At the transition-state theory on ωB97M-V//r2SCAN+rVV10 level, the reaction Ru(acac)2(CO)2 → Ru(acac)2(CO)* + CO (Ru(acac)2(CO)2 = bis(acetylacetonato)dicarbonylruthenium) on NH2/NH3-terminated AlN(0001), with NH2 on 3/4 and NH3 on 1/4 of the topmost Al atoms (1.00 nm² cell, gas at 10 Pa) (remark: r2SCAN+rVV10 missed its lab check on sticking probabilities; crowded by its periodic images; the polar slab has an unscreened field; with estimated vibrations) shows a log10 of net reaction events per site per second at 150 °C, disregarding competing reactions of -15.6, a log10 of net reaction events per site per second at 250 °C, disregarding competing reactions of -13.4, a log10 of net reaction events per site per second at 350 °C, disregarding competing reactions of -11.9 and a log10 of net reaction events per site per second at 450 °C, disregarding competing reactions of -10.8.